Calculated properties

formula & space group & theory & remark & hole effective mass (harmonic mean over directions) [m0] \\
\hline
Zr3Pd4Sb4 & I-42m & r2SCAN & doubtful & 0.440 \\
BaSeP2O8 & C2/m & MS0 & doubtful & 2.670 \\